PBE+D3(BJ) gives ordered Hf<sub>0.5</sub>Zr<sub>0.5</sub>Se<sub>2</sub> (space group P-3m1) (remark: doubtful: the gap is so narrow that the bands may be crossed or inverted) a calculated VBM–CBM gap of 0.1 eV.